First-principles data

We ran r²SCAN on tetragonal KLaTi₂O₆ in I-42m (lattice parameters set to KLaZr₂O₆ values) and found that its mean distance to the nearest neighbour is 2.202 Å and its mean distance from the Ti site to its 6 nearest neighbours is 2.071 Å.
When CePbAl2O6 in R32 (-3.6% biaxial strain in the (0001) plane, other dimensions held) is calculated with GGA-PBE, the mean distance to the nearest neighbour is 1.968 Å, the shortest distance from Ce to its first shell of neighbours is 2.265 Å and the longest distance from Ce to its first shell of neighbours is 2.265 Å.
When an ultrathin sheet of AlNbAs₂Br₂ (isotropic in-plane strain of +0.8%) is calculated with GGA-PBEsol, the mean distance to the nearest neighbour is 2.526 Å, the height between the outermost atoms is 3.310 Å, the shortest distance from Br to its first shell of neighbours is 2.622 Å and the longest distance from Br to its first shell of neighbours is 2.829 Å.
When Ga3PAsSb in P3m1 (on the lattice of In3PAsSb) is calculated with GGA-PBEsol, the mean distance to the nearest neighbour is 2.596 Å and the mean distance from the Ga site to its 4 nearest neighbours is 2.669 Å.